DFT results

ZnTa2(P2O7)3 (P2_1/c)
functional: r²SCAN shifted to the HSE06 gap
absorption threshold for vertical transitions at α = 1 μm⁻¹: 5.24 eV
calculated energy difference ΔE (absorption onset minus band gap): 0.04 eV
absorption threshold for vertical transitions at α = 10 μm⁻¹: 5.62 eV
direct optical absorption coefficient α at λ = 589 nm: 0.00 per μm
ideal PCE at 0.5 μm absorber thickness (direct transitions only): 0.0 %

C30H30Er2N2O16 (P-1)
functional: r²SCAN+rVV10 shifted to the HSE06 gap
remark: 4f levels left out
absorption threshold for vertical transitions at α = 1 μm⁻¹: 4.44 eV
calculated energy difference ΔE (absorption onset minus band gap): 0.02 eV
absorption threshold for vertical transitions at α = 10 μm⁻¹: 4.82 eV
direct optical absorption coefficient α at λ = 589 nm: 0.00 per μm
ideal PCE at 0.5 μm absorber thickness (direct transitions only): 0.0 %

YB3O6 (Pca21)
functional: r²SCAN shifted to the HSE06 gap
absorption threshold for vertical transitions at α = 1 μm⁻¹: 7.39 eV
calculated energy difference ΔE (absorption onset minus band gap): 0.17 eV
absorption threshold for vertical transitions at α = 10 μm⁻¹: 7.69 eV
direct optical absorption coefficient α at λ = 589 nm: 0.00 per μm
ideal PCE at 0.5 μm absorber thickness (direct transitions only): 0.0 %

Rb2AlH2F3 (Cmmm)
functional: r²SCAN shifted to the HSE06 gap
absorption threshold for vertical transitions at α = 1 μm⁻¹: 5.79 eV
calculated energy difference ΔE (absorption onset minus band gap): 0.04 eV
absorption threshold for vertical transitions at α = 10 μm⁻¹: 6.91 eV
direct optical absorption coefficient α at λ = 589 nm: 0.00 per μm
ideal PCE at 0.5 μm absorber thickness (direct transitions only): 0.0 %

K3Pa2UN6 (C2/m)
functional: r²SCAN shifted to the HSE06 gap
absorption threshold for vertical transitions at α = 1 μm⁻¹: 3.04 eV
calculated energy difference ΔE (absorption onset minus band gap): 0.04 eV
absorption threshold for vertical transitions at α = 10 μm⁻¹: 3.12 eV
direct optical absorption coefficient α at λ = 589 nm: 0.00 per μm
ideal PCE at 0.5 μm absorber thickness (direct transitions only): 3.6 %

MgZnSe2 (P-4m2)
functional: r²SCAN+rVV10 shifted to the HSE06 gap
absorption threshold for vertical transitions at α = 1 μm⁻¹: 2.97 eV
calculated energy difference ΔE (absorption onset minus band gap): 0.03 eV
absorption threshold for vertical transitions at α = 10 μm⁻¹: 4.12 eV
direct optical absorption coefficient α at λ = 589 nm: 0.00 per μm
ideal PCE at 0.5 μm absorber thickness (direct transitions only): 4.8 %

C4H4F3LiO6S (P2_1/c)
functional: r²SCAN+rVV10 shifted to the HSE06 gap
absorption threshold for vertical transitions at α = 1 μm⁻¹: 8.17 eV
calculated energy difference ΔE (absorption onset minus band gap): 0.11 eV
absorption threshold for vertical transitions at α = 10 μm⁻¹: 8.25 eV
direct optical absorption coefficient α at λ = 589 nm: 0.00 per μm
ideal PCE at 0.5 μm absorber thickness (direct transitions only): 0.0 %

zinc monosulfide (P3m1)
functional: r²SCAN shifted to the HSE06 gap
absorption threshold for vertical transitions at α = 1 μm⁻¹: 3.40 eV
calculated energy difference ΔE (absorption onset minus band gap): 0.03 eV
absorption threshold for vertical transitions at α = 10 μm⁻¹: 4.56 eV
direct optical absorption coefficient α at λ = 589 nm: 0.00 per μm
ideal PCE at 0.5 μm absorber thickness (direct transitions only): 1.6 %